DFT results

Q: What does r²SCAN give for Li2SnGeBr6 in R3, rhombohedral?
A: The C44 is 4.65 GPa, the Poisson's ratio ν_H in the Hill approximation is 0.286, the longitudinal wave speed c_L in a polycrystal is 2.168 km/s, the speed of sound (shear waves, polycrystal) is 1.187 km/s and the Debye temperature from elastic constants is 126.8 K.

Q: What does HSE06 give for Sc2AlHg in Fm-3m, cubic?
A: The C44 is 72.34 GPa and the Poisson's ratio ν_H in the Hill approximation is 0.312.

Q: What does MACE-MPA-0+D3(BJ) (machine-learned potential) give for KNaBa2Br6 in R3?
A: The C44 is 4.98 GPa, the Poisson's ratio ν_H in the Hill approximation is 0.371, the longitudinal wave speed c_L in a polycrystal is 2.337 km/s, the speed of sound (shear waves, polycrystal) is 1.059 km/s and the Debye temperature from elastic constants is 105.1 K.

Task: estimate the SevenNet-l3i5 (machine-learned potential) result for W2Ti2Ge3Si5 in P4mm, tetragonal.
Answer: C44 85.00 GPa, Poisson's ratio ν_H in the Hill approximation 0.333, longitudinal wave speed c_L in a polycrystal 5.765 km/s, speed of sound (shear waves, polycrystal) 2.885 km/s and Debye temperature from elastic constants 395.2 K

Q: What does PET-OMat-S (machine-learned potential) give for RbScTe2 in R-3m, rhombohedral?
A: The C44 is 18.54 GPa, the Poisson's ratio ν_H in the Hill approximation is 0.248, the longitudinal wave speed c_L in a polycrystal is 3.377 km/s, the speed of sound (shear waves, polycrystal) is 1.954 km/s and the Debye temperature from elastic constants is 197.8 K.

Q: What does PET-OMat-S (machine-learned potential) give for Mg2Zn5S5Te2 in R3m, rhombohedral?
A: The C44 is 20.71 GPa, the Poisson's ratio ν_H in the Hill approximation is 0.308, the longitudinal wave speed c_L in a polycrystal is 4.634 km/s, the speed of sound (shear waves, polycrystal) is 2.441 km/s and the Debye temperature from elastic constants is 283.2 K.

Q: What does PET-OMAD-S (machine-learned potential) give for Ti3VC2As2 in P3m1, trigonal?
A: The C44 is 158.9 GPa, the Poisson's ratio ν_H in the Hill approximation is 0.257, the longitudinal wave speed c_L in a polycrystal is 7.133 km/s, the speed of sound (shear waves, polycrystal) is 4.082 km/s and the Debye temperature from elastic constants is 581.2 K.

Q: What does PET-OMat-S (machine-learned potential) give for Cd6ZnTe7 in R3m, rhombohedral?
A: The C44 is 12.07 GPa, the Poisson's ratio ν_H in the Hill approximation is 0.328, the longitudinal wave speed c_L in a polycrystal is 3.129 km/s, the speed of sound (shear waves, polycrystal) is 1.582 km/s and the Debye temperature from elastic constants is 160.8 K.